crystal  space group  system  functional  electronic DOS in a window of about ±0.4 eV centered on the Fermi energy [states/eV per atom]
TaNb₂MoS₈  Pmm2, no. 25  +1% uniaxial strain along [100], other dimensions held  HSE06+D3(BJ)  0.373